| compound | symmetry | theory | wavenumber of the lowest-lying optical phonon at the Brillouin zone centre (negative if imaginary) [cm⁻¹] | mean high-frequency relative permittivity | directionally averaged long-wavelength refractive index | Δn (n_e − n_o) |
|---|---|---|---|---|---|---|
| CsCdSbCl₆ | P312 | DFT (r2SCAN) | 25.48 | 2.883 | 1.698 | -0.154 |